DFT results

compound & space group & case & method & remark & result \\
\hline
bixbyite indium(III) oxide & Ia$\bar{3}$ & interstitial gold (Au$_{i}$) diffusion, path: the lowest for long-range travel, charge +3 & GGA-PBEsol & not checked against measurements & migration barrier 1.37 eV; migration volume (positive if pressure raises the barrier) 0.2 Å³; slope of the migration barrier with tensile biaxial strain in the (001) plane (minimum over orientations) -66 meV/%; slope of the migration barrier with tensile biaxial strain in the (001) plane (maximum over orientations) 51 meV/%; slope of the migration barrier with tensile strain under uniaxial stress along [110] (minimum over orientations) -42 meV/%; slope of the migration barrier with tensile strain under uniaxial stress along [110] (maximum over orientations) 76 meV/% \\
AlHf & Cmcm & Hf-Al divacancy & RPBE & the same calculation in r2SCAN missed its lab check on diffusion in compounds; a lower path may exist & migration barrier (along a) 0.73 eV; activation energy of diffusion, formation plus migration (along a, stoichiometric crystal at 300 °C) 4.87 eV; migration barrier (along b) 2.17 eV; activation energy of diffusion, formation plus migration (along b, stoichiometric crystal at 300 °C) 6.31 eV; migration barrier (along c) 0.84 eV; activation energy of diffusion, formation plus migration (along c, stoichiometric crystal at 300 °C) 4.98 eV \\